{"compound": "orthorhombic lanthanum lutetium oxide", "space_group": "Pnma, orthorhombic", "method": "DFT-r2SCAN", "highest longitudinal-optic (LO) polar mode frequency [cm⁻¹]": 599}
{"compound": "Ba5Pt2O9", "space_group": "P321", "method": "DFT-r2SCAN", "√⟨u²⟩ per Cartesian component for Ba at 0 K [Å]": 0.038, "√⟨u²⟩ per Cartesian component for Pt at 0 K [Å]": 0.027, "√⟨u²⟩ per Cartesian component for O at 0 K [Å]": 0.059}
{"compound": "orthorhombic ZrSe₅", "space_group": "Cmcm, orthorhombic", "method": "HSE06 + SOC", "intrinsic Saa(300 K) [μV/K]": -74, "intrinsic Saa(600 K) [μV/K]": -58, "intrinsic Saa(900 K) [μV/K]": -59, "undoped thermopower at 300 K with ∇T along b [μV/K]": 61, "undoped thermopower at 600 K with ∇T along b [μV/K]": 58, "undoped thermopower at 900 K with ∇T along b [μV/K]": 62}
{"compound": "KPdZrF7", "space_group": "Pnna", "system": "at 300 K", "method": "DFT-r2SCAN", "frequency below which phonons contribute 50% of κL [cm⁻¹]": 49, "frequency below which phonons contribute 90% of κL [cm⁻¹]": 328}